{"compound": "In3Al3Sb2As4", "space_group": "#156", "method": "SCAN", "remark": "doubtful: it includes the strain energy of another functional's geometry", "enthalpy of formation [eV atom⁻¹]": -0.3}
{"compound": "LiTaRuGe", "space_group": "F-43m", "method": "PBEsol", "enthalpy of formation [eV atom⁻¹]": -0.4}
{"compound": "Rb6OTe2", "space_group": "#225", "method": "HSE06", "enthalpy of formation [eV atom⁻¹]": -1.1}
{"compound": "Ti3NbCN3", "space_group": "#160", "method": "HSE06", "remark": "doubtful: it includes the strain energy of another functional's geometry", "enthalpy of formation [eV atom⁻¹]": -1.5}
{"compound": "B5N2SbPAs", "space_group": "Cm", "method": "r²SCAN", "enthalpy of formation [eV atom⁻¹]": 0.1}
{"compound": "CaLuSe2", "space_group": "#166", "method": "r²SCAN", "enthalpy of formation [eV atom⁻¹]": -2.0}
{"compound": "TaTi2Ni6Al3", "space_group": "#71", "method": "MS-B86bl", "remark": "doubtful: it includes the strain energy of another functional's geometry", "enthalpy of formation [eV atom⁻¹]": -0.6}
{"compound": "Sc3Al", "space_group": "#221", "method": "r²SCAN", "enthalpy of formation [eV atom⁻¹]": -0.3}
{"compound": "LiBaGaSb2", "space_group": "#119", "method": "MACE-MPA-0 (machine-learned potential)", "enthalpy of formation [eV atom⁻¹]": -0.7}
{"compound": "Ti2GeAsTe2", "space_group": "#115", "method": "SCAN+rVV10", "enthalpy of formation [eV atom⁻¹]": -0.7}
{"compound": "BaPbWO6", "space_group": "#149", "method": "PBEsol", "enthalpy of formation [eV atom⁻¹]": -2.0}
{"compound": "Pd2Au2Zn", "space_group": "#139", "method": "PBEsol", "enthalpy of formation [eV atom⁻¹]": -0.3}
{"compound": "Pd3Au3Cu3InSn2", "space_group": "#2", "method": "r²SCAN", "enthalpy of formation [eV atom⁻¹]": -0.2}
{"compound": "Mg3RhCd2", "space_group": "P4/mmm", "method": "PET-OMAD-S (machine-learned potential)", "enthalpy of formation [eV atom⁻¹]": -0.3}
{"compound": "AuAlSeS", "space_group": "#28", "method": "rVV10", "enthalpy of formation [eV atom⁻¹]": -0.7}
{"compound": "Hf4AuGaN2", "space_group": "#187", "method": "OFR2", "remark": "doubtful: it includes the strain energy of another functional's geometry", "enthalpy of formation [eV atom⁻¹]": -1.3}
{"compound": "Ga2InAsSb2", "space_group": "#44", "method": "PET-MAD-S 1.6 (machine-learned potential)", "enthalpy of formation [eV atom⁻¹]": -0.3}
{"compound": "AlAu2Cu9", "space_group": "#164", "method": "r²SCAN+SOC", "enthalpy of formation [eV atom⁻¹]": -0.1}
{"compound": "Hf2ZrS3Te3", "space_group": "#156", "method": "rVV10", "enthalpy of formation [eV atom⁻¹]": -1.2}
{"compound": "TiRuIrIn", "space_group": "#216", "method": "PBEsol", "enthalpy of formation [eV atom⁻¹]": -0.5}
{"compound": "FrScSe2", "space_group": "#166", "method": "PBEsol", "enthalpy of formation [eV atom⁻¹]": -1.5}
{"compound": "Fr3CsCuBr3", "space_group": "#38", "method": "vdW-DF2", "enthalpy of formation [eV atom⁻¹]": -1.5}
{"compound": "NaAuO2", "space_group": "#12", "method": "PBEsol", "enthalpy of formation [eV atom⁻¹]": -0.8}
{"compound": "GaAlSSe2", "space_group": "#9", "method": "PET-OMat-S (machine-learned potential)", "enthalpy of formation [eV atom⁻¹]": -0.8}
{"compound": "SrZrBi2O8", "space_group": "C2/m", "method": "r²SCAN", "enthalpy of formation [eV atom⁻¹]": -1.9}
{"compound": "NbV3C4", "space_group": "#25", "method": "r²SCAN", "enthalpy of formation [eV atom⁻¹]": -0.1}
{"compound": "ZnTl2SnP4", "space_group": "#121", "method": "SOGGA11", "enthalpy of formation [eV atom⁻¹]": 0.0}
{"compound": "ordered InP0.5As0.25Sb0.25", "space_group": "#156", "method": "PBEsol", "enthalpy of formation [eV atom⁻¹]": -0.1}
{"compound": "Rb2MnCl4", "space_group": "#139", "method": "r²SCAN", "enthalpy of formation [eV atom⁻¹]": -2.0}
{"compound": "ordered Ge0.75Sn0.25C", "space_group": "#6", "method": "PET-OMAD-S (machine-learned potential)", "enthalpy of formation [eV atom⁻¹]": 0.8}
{"compound": "LuTaN2O", "space_group": "#46", "method": "r²SCAN", "enthalpy of formation [eV atom⁻¹]": -2.1}
{"compound": "BaLaF5", "space_group": "#15", "method": "PET-MAD-S 1.6 (machine-learned potential)", "enthalpy of formation [eV atom⁻¹]": -4.4}